Computed values

1. h-BN in P63/mmc, O on N's site next to O on N's site, at the measured lattice, charge -1, spin 1/2, about C1 symmetry, nucleus: B with 1 O at 1.41 Å, 1 N at 1.58 Å and 1 B at 1.63 Å, with the most spin: r2SCAN on HSE06 geometries atomic spin population (Voronoi partitioning) 0.295 electrons
2. WSi2, step along [001] on the (110) surface, C11b structure, unreconstructed, one layer high, from the vicinal (320) surface with terraces 11.3 Å wide: RPBE on rescaled PBEsol geometries (remark: the same calculation in r2SCAN+rVV10 missed its lab check) step formation energy E_step per unit cell along the step 847 meV, formation energy per unit length of step edge 107.4 meV/Å
3. Ta2N in P-31m, vacancy-mediated migration of Be, Ta-site substitutional–vacancy pair, vacancy also on the Ta site: RPBE on r2SCAN geometries (remark: not checked against measurements) solute–vacancy binding energy (positive = attractive) 0.35 eV
4. reaction Zr(N(CH3)2)4(g) + 7 AlH3(N(CH3)3)(g) → ZrAl3(s) + 4 AlH2(N(CH3)2)(g) + 7 N(CH3)3(g) + 13/2 H2(g): rev-vdW-DF2 (remark: this method missed its lab check, putting depositions too far uphill) reaction energy without zero-point or thermal corrections 1.76 eV, thermodynamic driving force as ΔG of reaction at 200 °C, each gas at 1 bar -4.37 eV, thermodynamic driving force as ΔG of reaction at 300 °C, each gas at 1 bar -5.54 eV, thermodynamic driving force as ΔG of reaction at 400 °C, each gas at 1 bar -6.72 eV
5. bare wurtzite ZnO(10-10), ordered monolayer of the phosphonic acid C6H7O3P (R-PO(OH)2 → RPO3H* + H*, R = phenyl, H* on a surface anion), 3.98 molecules per nm², 2 per cell: rev-vdW-DF2 (remark: this kind of calculation missed its lab check; such changes were mostly too negative; protons moved, so the layer isn't quite the equation's product) work function shift ΔΦ on coating (vacuum-level step, excluding band bending) -0.58 eV
6. gas-phase ligand exchange Rh(EtCp)(chd) + Al(CH3)3 → Rh(CH3)(chd) + Al(EtCp)(CH3)2, chd: 1,3-cyclohexadiene: ωB97X-D3(BJ) d(Rh–C) of the new bond in the first product 2.03 Å, Mayer bond order of the first product's new rhodium–carbon bond 0.94, Hirshfeld partial charge on the Rh atom of the first product 0.31 e, length of the newly formed Al–C bond in the second product 2.25 Å, Mayer bond order of the second product's new aluminum–carbon bond 1.87, q_Hirshfeld(Al) in product 2 0.48 e
7. β-Si3N4 (0001) slab, Si-H coverage 6.0 nm⁻² and NH coverage 6.0 nm⁻², etch step (*N)2(*NH)SiH + HF(g) → (*N)2(*NH)SiF + H2(g) (HF replacing H), 1.50 nm² surface cell: transition-state theory on HSE06-D3(BJ)//r2SCAN+rVV10 with a ωB97M-V cluster correction (remark: r2SCAN+rVV10 missed its lab check on barriers) log10 of the forward rate per vacant site (s⁻¹) from the gas at a reactant partial pressure of 1 Torr and 25 °C -18.4, log10 of the forward rate per vacant site (s⁻¹) from the gas at a reactant partial pressure of 1 Torr and 250 °C -9.4, log10 of the forward rate per vacant site (s⁻¹) from the gas at a reactant partial pressure of 1 Torr and 600 °C -4.5, log10 k (k in s⁻¹, reaction from the adsorbed state, 25 °C) -15.5, log10 k (k in s⁻¹, reaction from the adsorbed state, 250 °C) -3.5, log10 k (k in s⁻¹, reaction from the adsorbed state, 600 °C) 2.9
8. α-cristobalite SiO2(101) with a single-silanol density of 4.9 nm⁻², band of the O-H stretch of weakly hydrogen-bonded OH bonded to Si (mixed with the O-H stretch of hydrogen-bonded OH bonded to Hf; one mode per cell) at the reacting site after the step O-HfBr3* + H2O → O-HfBr2(OH)* + HBr (earlier: HfBr4 binds at O-H and loses Br as HBr), cell area 1.6 nm²: PBEsol (remark: such values missed their lab check in r2SCAN+rVV10; the product may have lower forms) harmonic vibrational frequency 3440 cm-1
9. I adsorbed on clean Ge(100)-p(2×2) with tilted dimers, 4.7 atoms/nm², 1.28 nm² surface cell: r2SCAN+rVV10 (remark: this method missed its lab check on level shifts) vacuum level offset between the modified and unmodified surfaces (modified minus unmodified), referenced to the bulk-like region of the slab 0.61 eV
10. amorphous In-Ga oxide (In:Ga = 2:1), In atom (with a share of the trapped electrons; neighbours O at 2.17, 2.20, 2.23 and 2.44 Å; nearest metal In at 2.83 Å; 1.68 Å from the defect) at an O vacancy (charge 0; the missing O was bonded to 2 In and 1 Ga; nearest metals In at 1.7 Å, In at 1.9 Å, Ga at 2.0 Å, In at 3.6 Å and In at 3.8 Å): r²SCAN (remark: not checked against measurements; a learned potential made the glass; with the core hole its sign may differ) initial-state chemical shift of the In 1s binding energy from its mean in the defect-free film 0.30 eV, In 1s binding energy shift without final-state effects, relative to the same atom in the absence of the defect 0.24 eV
11. Al(iPr-amd)(CH3)2 adsorbed on Al-terminated NiAl(100), iPr-amd: N,N'-diisopropylacetamidinate: r2SCAN+rVV10//rev-vdW-DF2 (remark: the same calculation in rev-vdW-DF2 missed its lab check; some starts fell apart, so it may be short-lived) E_ad (negative = bound) -2.52 eV, formation energy relative to Al(s), CH4(g), NH3(g) and H2(g) 5.12 eV
12. Langmuir–Hinshelwood step HCl* + O* → OH* + Cl* on Al-terminated Ni2Al3(10-11): RPBE//rev-vdW-DF2 reaction barrier referenced to the separately adsorbed reactants 0.06 eV
13. N_i point defect near the SiO2-on-Si3N4 interface, within the a-SiO2 film, 5.6 Å away from interface no. 1, (1 O, 1 Si)-coordinated at net charge 0, (1 O, 2 Si)-coordinated at net charge -1: HISS (remark: one site in one model; the same calculation in HSE06 missed its lab check) thermodynamic charge-state transition energy (0/-1) measured from the valence band top of amorphous Si3N4 3.23 eV
14. amorphous gallium zinc oxide with an atomic Ga:Zn ratio of 1:1, O atom (bonded to 2 Ga and 1 Zn; 3.55 Å from the defect) at an O vacancy (charge +2; the missing O was bonded to 1 Ga and 3 Zn; nearest metals Ga at 2.1 Å, Zn at 2.7 Å, Zn at 2.8 Å, Zn at 2.9 Å and Ga at 3.2 Å): HSE06 on r2SCAN geometries (remark: such values missed their lab check; a learned potential made the glass; includes a lasting rearrangement of the glass) C_Q(¹⁷O) 5.90 MHz
15. rutile GeO2, Os substituting for Ge (Os_Ge), net magnetization 3 μB (q = +1), 2 μB (q = 0): HSE06 (remark: the spin is unsure; such barriers missed their lab check, and real ones can be far lower) height of the crossing point above the initial-state minimum in the configuration coordinate diagram, electron capture at q = +1 0.67 eV, Marcus barrier for conduction-band electron capture by the +1 charge state 0.66 eV, classical barrier for hole capture at charge state 0 (configuration-coordinate diagram) 0.34 eV, Marcus hole-capture barrier, q = 0 0.33 eV
16. wurtzite GaN in P6_3mc, Al substituting for Ga next to Fe substituting for Ga (Al_Ga–Fe_Ga), charge 0, spin 5/2, about C1 symmetry, nucleus: Ga with 4 N at 1.94 to 1.95 Å, 3.18 Å from the atom with the most spin, the higher in isotropic coupling's size of 2 such: HSE06 ⁶⁹Ga nuclear quadrupole coupling eQV_zz/h -2.26 MHz, asymmetry parameter of the electric-field-gradient (EFG) tensor 0.76, atomic spin population (Voronoi partitioning) 0.009 electrons, local s-channel spin population (PAW-sphere projection) 0.002 electrons, spin-up minus spin-down p occupation in the atom's PAW sphere 0.004 electrons, d-projected spin magnetization within the atom's PAW sphere 0.004 electrons
17. transition state for formation of Mo(SiCl3)Br3 and SiBrCl3 from MoBr4 and Si2Cl6 by homogeneous vapor-phase silylation, triplet channel: ωB97X-D3(BJ) r_Mo–Br (breaking bond) 2.42 Å, Mayer bond index of the breaking Mo···Br bond 1.09, silicon–silicon separation in the breaking bond 2.81 Å, Mayer bond order for the silicon–silicon bond being cleaved 0.31, Mo-Si distance (forming bond) 2.58 Å, Mo–Si Mayer bond order (forming bond) 0.61
18. hexagonal La2O3 in P-3m1, Sc on La's site, net spin 1 μB at charge +1 and 0 μB at charge 0: r2SCAN + one-dimensional multiphonon theory with HSE06 coupling (remark: one charge would lose its carrier to a band; the host also self-traps holes; from an extrapolated curve; such values missed their lab check badly, and real capture can be far faster) σ_p (direct multiphonon, 300 K, q = 0) 6.9e-18 cm²
19. amorphous-phase CaMgSi2O6, reaction Ca-O + H2 → Ca-H + H-O of one molecule with one Ca-O bond, at one 2.45 Å bond picked for a low product, with the attacked Ca bonded to 5 O, and the leaving O to 1 Si, 1 Mg and 1 Ca at angles of 98° and 137° to the bond: PBE0-D3(BJ) on r2SCAN+rVV10 geometries (remark: a learned potential made the glass) calculated HOMO–LUMO gap at Γ of the initial molecule-free cell 6.69 eV, calculated E_g(Γ) of the cell in the reactant complex 6.60 eV, calculated E_g (Γ point, TS) 6.12 eV, calculated Γ-point band gap of the product supercell 5.73 eV
20. an extra Sc atom in hydrogenated amorphous silicon nitride (SiN:H) with 20% H, charge +2, Fermi level at mid-gap, mean over cells' lowest sites: PBEsol on r2SCAN geometries (remark: not checked against measurements; the glass is a bond-switching model; the guest binds to a flaw of the glass in some cells) E_sol vs. bulk Sc 0.04 eV, solution energy relative to a free Sc atom -4.50 eV
21. Mo_Al at the Σ5 (310)[001] STGB of CsCl-type IrAl, Al substitutional site, 2.0 Å off the boundary plane, 1 solute/0.85 nm²: r²SCAN (remark: not checked against measurements) energy of the segregated solute minus that of the solute on a substitutional site in bulk IrAl -1.21 eV
22. rhombohedral BaTiO3 in R3m, Si substituting for Ti (Si_Ti): DD-RSH-CAM (remark: this charge state isn't settled) r_min(Si–O), charge state q = +2 1.65 Å, distance of the Si atom from the lattice site, charge +2 0.41 Å, r_min(Si–O), charge state q = 0 1.62 Å, distance of the Si atom from the lattice site, charge 0 0.76 Å
23. interstitial O near the interface of Al2O3 on 4H-SiC(0001), 5.0 Å into the 4H-SiC from interface 2, the C face, (000-1), of 4H-SiC against Al2O3, bonded to 1 C + 2 Si at charge +2, bonded to 3 Si at charge -2, Fermi level at the VBM of 4H-SiC, against O2 molecules: r²SCAN (remark: one site in one model; not checked against measurements) formation energy of the +2 charge state 1.33 eV, formation energy of the +1 charge state 0.81 eV, formation energy of the 0 charge state 0.61 eV, formation energy of the -2 charge state 5.19 eV
24. otherwise clean Si0.5Ge0.5(001)-2×1, strained to the lattice of Si (−2.0%), reaction SnH2* → SnH* + H* (decomposition of an adsorbed fragment; the group's H moves to a surface Ge atom that is bonded to its site) bridging neighbouring atoms of two dimers in one row (Si and Si), 2.36 nm² cell: rev-vdW-DF2//r2SCAN+rVV10 (remark: not checked against measurements; a state with two lone dangling bonds may have a lower, spin-polarized form; one random arrangement of the alloy) ΔE_rxn -0.17 eV
25. otherwise clean Si(001)-(2×1) surface, band of the Si-Cl stretch of Cl bonded to Si (one mode per cell) at the reacting site before the step Cl* + H* → HCl(g) (at neighbouring atoms of two dimers in one row (Si-Cl and Ge-H)), cell area 2.4 nm²: PBEsol harmonic vibrational frequency 500 cm-1
26. free-standing Hf0.5Zr0.5O2 slab (parent phase: monoclinic P21/c, orientation: (001), cation layers: 6), layer-ordered Hf/Zr, (2×1) surface cell, no adsorbates, 2 Lu on Hf sites with 1 O vacancy per 53 Å² cell, dopants in the first cation layer on the face with the lower pre-doping vacuum level: LDA on r2SCAN+rVV10 geometries (remark: not checked against measurements) solution energy of lutetium for host + bixbyite Lu2O3 → Lu-doped host + monoclinic HfO2 -0.241 eV per Lu, doping-induced shift in the vacuum-level offset (high-E_vac side minus low-E_vac side, as assigned before doping) 0.39 eV
27. the gas-phase ligand exchange Ga(C2H5)3 + Ga(CH3)3 → Ga(C2H5)2(CH3) + Ga(C2H5)(CH3)2: r2SCAN-D4//ωB97X-D3(BJ) (remark: not checked against measurements) ΔH_r(T = 298 K) -0.5 kJ/mol
28. an extra B atom in amorphous TiSi, in one cell, at the most stable site, with nearby atoms Si 2.11, Si 2.15, Si 2.19, Ti 2.30, Ti 2.32, Si 2.37, Ti 2.39, Ti 2.47, Ti 2.77 Å away, without zero-point energy: PBEsol on rescaled r2SCAN geometries (remark: not checked against measurements; a learned potential made the glass) minimum solution energy over sites, per atom, relative to α-rhombohedral B -0.90 eV
29. aqueous cleavage of the Sn-O bond of Sn(CH3)(OH)2-OSn(OH)2CH3 (a cluster model of a tin-oxo resist) by acetic acid, 3 additional explicit water molecules, 1 M etchant, pathway in which the metal first binds the incoming group: ωB97M-V/SMD//B3LYP-D4 (remark: this method missed its lab check; the change with temperature is unreliable; rough, as its top isn't a saddle; the metal has fewer neighbors than in many solids, so may react far more easily than its film; the metal may hold too few waters; ωB97M-V's barriers on metals are below measured ones; forms with a further bridge, which can be much lower, were left out) Gibbs free energy barrier at 80 °C (largest rise from the reactants or any preceding minimum) 35.1 kJ/mol, base-10 logarithm of the per-bond Eyring rate in s⁻¹ at 80 °C and an etchant concentration of 1 mol L⁻¹ 7.7
30. amorphous Ni48Al12C40, melt-quenched: PBEsol (remark: some light atoms bonded to each other; not fully relaxed; a learned potential made the glass) g(E_F) 0.41 states/(eV atom)
31. surface reaction MoO2(ad) → MoO(ad) + O(ad) on the Si termination of tetragonal MoSi2(112) in the presence of preadsorbed Si (16.9 atoms per nm²), surface cell area 1.24 nm²: RPBE//rev-vdW-DF2 (remark: the layer has a lower arrangement that the search missed; the barrier may be far too high, as the path may not begin at the reactant's lowest pose; the saddle has no imaginary mode on a rigid slab; the surface itself rearranges; counts from the reactant's rearranged layer; the clean surface was searched harder than the layer) ΔE_TS relative to the clean surface (gas-phase reference for both) -0.75 eV
32. aminated monoclinic-phase HfO2(001) surface with 3.8 nm⁻² bridging NH2 plus 3.8 nm⁻² bridging OH, gain peak (mostly the O-H stretch of hydrogen-bonded OH bonded to two Hf) in the infrared difference spectrum (after less before, reacting groups only, field normal to the surface, 20 cm-1 line width) of the step N-H* + SiMe3(NMe2) → N-SiMe3* + HNMe2, cell area 1.1 nm²: r2SCAN+rVV10 (remark: such values missed their lab check in r2SCAN+rVV10; the product may have lower forms) harmonic vibrational frequency 3008 cm-1